Simulation summary

We ran r2SCAN on Sr₃Rh₂Sn₇ [No. 65] and found that its reflectance (λ = 450 nm) is 48 %, its reflectance (λ = 550 nm) is 49 %, its reflectance (λ = 633 nm) is 52 % and its reflectance (λ = 650 nm) is 53 %.